HSE06 predicts that BiCu3 in Pm-3m has a computed Eg of 0.0 eV.
HSE06 predicts that V2Zn3Si4O14 in C2/c has a computed Eg of 3.0 eV.
r2SCAN gives Ga3Cu8Mg in P3m1 a computed Eg of 0.0 eV.
HSE06 gives K2PbCoO4 in I-4 a computed Eg of 1.1 eV.
HSE06 gives Sr3YbMn2O8 in Amm2 a computed Eg of 0.0 eV.
r²SCAN+rVV10 predicts that C18H26F12HgN2P2S2 in P-1 has a computed Eg of 3.0 eV.
HSE06 gives CaMo3B4O12 in C2 a computed Eg of 0.9 eV.
r2SCAN gives RhMgRbF6 in Imma a computed Eg of 1.9 eV.
r2SCAN gives Sn2Rh4LaCa in P-6m2 a computed Eg of 0.0 eV.
HSE06 predicts that Rb2XeF8 in Imm2 has a computed Eg of 4.4 eV.
HSE06 predicts that IrCoCuS4 in Imma has a computed Eg of 0.0 eV.
r2SCAN predicts that MgHf2Ni2 in P4/mbm has a computed Eg of 0.0 eV.
HSE06 gives Pu3CeBa4O12 in Im-3m a computed Eg of 3.1 eV.
HSE06 predicts that NiCu2BS4 in I-4 has a computed Eg of 0.4 eV.
HSE06 gives Sn3P4O14 in P2_1/c a computed Eg of 4.8 eV.
r²SCAN+U gives CrCaBaF7 in P2_1/c a computed Eg of 4.0 eV.
r²SCAN+rVV10 gives C7H4ClFO in P2_1/c a computed Eg of 3.4 eV.
HSE06 gives YEuCl4 in C2/c a computed Eg of 0.0 eV.
r2SCAN gives SnYGe in Cmcm a computed Eg of 0.0 eV.
HSE06 gives SrPd2F11 in I4/mcm a computed Eg of 0.2 eV.
HSE06 gives YNa2Cl5 in Cmcm a computed Eg of 6.0 eV.
HSE06 gives CuAcCe2N4 in Cmcm a computed Eg of 1.8 eV.
HSE06 gives InTlRb2O4 in P2/m a computed Eg of 2.5 eV.
HSE06 gives Ba7Cl2F12 in P-6 a computed Eg of 7.6 eV.